Calculated properties

compound	space group	case	method	remark	phonon frequency (below which 50% of the heat is carried) [THz]	phonon mean free path (below which 50% of the heat is carried) [nm]
3C-SiC	F4̄3m, no. 216	Sn incorporated on the C sublattice, BTE-RTA at 300 K, neutral defect density of 1e20 cm^-3	PBEsol (partly with r2SCAN force constants) + T-matrix and Boltzmann transport	the same calculation in r2SCAN missed its lab check; may not be converged in the phonon mesh	2.9	240